DFT results

Task: estimate the r2SCAN meta-GGA result for MnCoAl12 in Amm2.
Answer: elastic constant (C44) 72.8 GPa, elastic constant (C55) 73.1 GPa and elastic constant (C66) 41.3 GPa

Task: estimate the r2SCAN meta-GGA result for monoclinic In2La6Y in C2/m, monoclinic.
Answer: elastic constant (C46) -1.0 GPa

Q: What does r2SCAN meta-GGA give for orthorhombic CuHfS3Tl in Cmcm, orthorhombic?
A: The elastic constant (C44) is 13.4 GPa, the elastic constant (C55) is 35.2 GPa and the elastic constant (C66) is 22.0 GPa.

Task: estimate the r2SCAN meta-GGA result for monoclinic LiO8W2Y in P2/c, monoclinic.
Answer: elastic constant (C11) 199 GPa, elastic constant (C12) 61.3 GPa, elastic constant (C13) 78.9 GPa, elastic constant (C22) 114 GPa, elastic constant (C23) 64.9 GPa and elastic constant (C33) 191 GPa

Q: What does r2SCAN meta-GGA give for tetragonal AlCo2Ta2 in P4/mbm, tetragonal?
A: The elastic constant (C11) is 294 GPa, the elastic constant (C12) is 152 GPa, the elastic constant (C13) is 144 GPa, the elastic constant (C33) is 328 GPa, the elastic constant (C44) is 121 GPa and the elastic constant (C66) is 106 GPa.

Task: estimate the r2SCAN meta-GGA result for NdCo2As2 in I4/mmm.
Answer: elastic constant (C11) 237 GPa, elastic constant (C12) 58.0 GPa, elastic constant (C13) 84.5 GPa, elastic constant (C33) 139 GPa, elastic constant (C44) 82.0 GPa and elastic constant (C66) 71.4 GPa

Task: estimate the r2SCAN meta-GGA result for monoclinic BiSc6Se3Si2 in C2/m, monoclinic.
Answer: elastic constant (C46) -8.8 GPa

Task: estimate the r2SCAN meta-GGA result for tetragonal NiP2SrW in I-4m2, tetragonal.
Answer: elastic constant (C11) 184 GPa, elastic constant (C12) 71.0 GPa, elastic constant (C13) 54.6 GPa, elastic constant (C33) 108 GPa, elastic constant (C44) 24.6 GPa and elastic constant (C66) 75.6 GPa

Q: What does r2SCAN meta-GGA give for Hf3TiSi4 in Pm?
A: The elastic constant (C11) is 329 GPa, the elastic constant (C12) is 81.8 GPa, the elastic constant (C13) is 85.1 GPa, the elastic constant (C22) is 269 GPa, the elastic constant (C23) is 119 GPa and the elastic constant (C33) is 249 GPa.

Task: estimate the r2SCAN meta-GGA result for tetragonal In2Mg6Sn in P42/mnm, tetragonal.
Answer: elastic constant (C11) 66.7 GPa, elastic constant (C12) 33.9 GPa, elastic constant (C13) 34.0 GPa, elastic constant (C33) 68.6 GPa, elastic constant (C44) 19.1 GPa and elastic constant (C66) 16.2 GPa

Task: estimate the r2SCAN+rVV10 result for rhombohedral Ag3LaSe3 in R-3, rhombohedral.
Answer: elastic constant (C11) 74.5 GPa, elastic constant (C12) 34.2 GPa, elastic constant (C13) 32.9 GPa, elastic constant (C33) 83.6 GPa, elastic constant (C44) 18.9 GPa and elastic constant (C14) 1.1 GPa

Q: What does r2SCAN+rVV10 give for triclinic S8SrTa4 in P-1, triclinic?
A: The elastic constant (C44) is 18.0 GPa, the elastic constant (C55) is 21.6 GPa, the elastic constant (C66) is 69.5 GPa, the elastic constant (C14) is 0.0 GPa, the elastic constant (C15) is 2.0 GPa and the elastic constant (C16) is 0.0 GPa.

Task: estimate the r2SCAN meta-GGA result for rhombohedral Ga3In3Sn in R-3, rhombohedral (remark: elastically unstable).
Answer: elastic constant (C15) 0.0 GPa

Task: estimate the r2SCAN meta-GGA result for tetragonal AgCuLa4 in P4/mmm, tetragonal.
Answer: elastic constant (C11) 67.6 GPa, elastic constant (C12) 23.8 GPa, elastic constant (C13) 27.8 GPa, elastic constant (C33) 57.7 GPa, elastic constant (C44) 23.5 GPa and elastic constant (C66) 16.6 GPa

Q: What does r2SCAN meta-GGA give for SrMgPd in Pnma?
A: The elastic constant (C11) is 78.2 GPa, the elastic constant (C12) is 34.3 GPa, the elastic constant (C13) is 26.2 GPa, the elastic constant (C22) is 68.4 GPa, the elastic constant (C23) is 40.4 GPa and the elastic constant (C33) is 58.3 GPa.

Task: estimate the r2SCAN meta-GGA result for monoclinic Co5Ni2 in C2/m, monoclinic.
Answer: elastic constant (C11) 363 GPa, elastic constant (C12) 182 GPa, elastic constant (C13) 115 GPa, elastic constant (C22) 287 GPa, elastic constant (C23) 189 GPa and elastic constant (C33) 363 GPa